PBE+D3(BJ) gives Pt$_2$TiSe$_6$ (P-3m1) (uniaxial strain ε = -1.2% along [1-100]) an a-axis lattice constant of 3.658 Å, a c of 15.73 Å, a ρ of 8.242 g/cm3, an average distance from each atom to its closest neighbor of 2.525 Å, a shortest bond length from Ti to its first coordination sphere of 2.577 Å and a distance from titanium to the furthest atom in its first coordination sphere of 2.589 Å.
PW91 predicts that AuYAg$_2$Cl$_6$ (Fm-3m) has an atomic volume of 29.2 Å^3/atom.